Within DD-PBE0 on HSE06 geometries, Mg on Al's site next to Zn on Al's site in alpha-Al2O3 in R-3c (charge +1, spin 3/2, about C1 symmetry) is found to have a net spin on all the Al atoms of -0.06 electrons, a net spin on all the Mg atoms of 0.01 electrons, a net spin on all the O atoms of 2.92 electrons and a net spin on all the Zn atoms of 0.14 electrons.
Within PBEsol on HSE06 geometries, the (Si_Al + Ge_Al) complex in w-aluminum nitride (-1 charge state, S = 1/2, symmetry close to Cs) (remark: this charge is never the stable one) is found to have a net spin on all the Al atoms of 0.25 electrons, a net spin on all the Ge atoms of 0.40 electrons, a net spin on all the N atoms of 0.34 electrons and a net spin on all the Si atoms of 0.01 electrons.